formula; space group; system; functional; remark; result
ordered BiSI₀.₂₅Cl₀.₇₅; P3m1; -; r²SCAN+D3(BJ); -; effective mass of electrons 0.47 m_0
ordered Hf₀.₅Zr₀.₅SeTe; P3̄m1; -1% biaxial strain parallel to (0001); rVV10; -; wavenumber of the lowest-lying optical phonon at the Brillouin zone centre (negative if imaginary) 22.22 cm⁻¹
A15 Cr₃Si; -; -1.2% biaxial strain parallel to (001); PET-OMat-S (machine-learned potential); without LO-TO splitting; highest phonon wavenumber at q = 0 (without LO–TO splitting) 436 cm⁻¹
IrNiSn₄; P4/mmm; -; SevenNet-0 (machine-learned potential); -; bulk modulus B_0 92 GPa
Al₂NP; P3m1; +1.6% biaxial (112̄0) strain at constant perpendicular cell length; r2SCAN; -; wavenumber of the lowest-lying optical phonon at the Brillouin zone centre (negative if imaginary) 162.1 cm⁻¹
ZnIrF₆; R3̄; -; HSE06; -; atomic volume 13.2 Å³ per atom
RbBrCl₂; R3̄m; -; LDA (VWN); -; effective mass of electrons 0.89 m_0
BaW2S6; C2/m; -; PBEsol; -; formation energy -0.88 eV atom⁻¹